Simulation summary

With PBE0-1/3, we obtain for ordered Cd0.75Zn0.25Te in Amm2 (+3% uniaxial strain along [100]) a calculated band gap of 2.68 eV.

With r2SCAN meta-GGA, we obtain for Cu2 S3 Sn1 in Imm2 (-2% biaxial strain in the (001) plane) a density of states within about 0.2 eV of the Fermi level of 0.036 states/eV per atom, an energy relative to the unstrained cell of 4.287 meV/atom and a mean in-plane stress, positive in tension of -1.749 GPa.

With r2SCAN meta-GGA, we obtain for Ni1 Rh2 in Immm a bulk modulus of 264 GPa.

Calculations on SrTaN2 in R-3m with AM05 yield a volume of 12.9 Å³/atom.

Calculations on Ge1 Te4 Zn2 in I-4 with r2SCAN meta-GGA yield a formation energy of -0.33 eV/atom.

Calculations on Mg3 Ni1 O4 in Pm-3m (+3% uniaxial strain along [110], other dimensions held) with DFT-LDA yield a net magnetic moment of 0.00 μB/atom.

With DFT (PBEsol), we obtain for Ag1 K1 Mg1 S2 in P2/c (remark: doubtful) a hole mass (harmonic mean over directions) of 0.707 m_e.

Calculations on Al2 Co4 In1 Mn1 in Pmmm with r2SCAN meta-GGA (remark: doubtful) yield a density of states within about 0.2 eV of the Fermi level of 0.362 states/eV per atom, a spin polarisation near the Fermi level of 49.90 % and a largest spin moment on one atom of 3.321 μB.

With DFT (PBEsol), we obtain for ordered In0.25Al0.75Sb in R3m a volume of 30.5 Å³/atom.

Calculations on Ag2 Cd1 Pb1 Te4 in I-42m with SevenNet-l3i5 (machine-learned potential) yield an elastic constant C44 of 7.76 GPa, a Poisson's ratio (Hill average) of 0.382, a longitudinal speed of sound in a polycrystal of 2.533 km/s, a transverse speed of sound in a polycrystal of 1.108 km/s and an elastic Debye temperature of 112.4 K.

Calculations on Cs1 I1 O6 Sr2 in R3 with BLYP+D3(BJ) yield a mean electron effective mass of 0.83 m_e.

With SCAN, we obtain for La3 Mn1 Sb1 in P4mm a density of states within about 0.2 eV of the Fermi level of 0.648 states/eV per atom.

Calculations on B1 Co1 N1 Y1 in P4/nmm with r²SCAN+rVV10 yield a calculated band gap of 0.00 eV.

Calculations on La1 Ni1 Ru1 Si2 in I-4m2 with BLYP yield a density of states within about 0.2 eV of the Fermi level of 0.582 states/eV per atom.

Calculations on CaClI in P3m1 with r²SCANh yield a calculated smallest direct gap of 5.337 eV.

With r2SCAN meta-GGA, we obtain for Ca2Sn3O8 in C2/m (-2% uniaxial strain along [010]) a volume of 13.7 Å³/atom.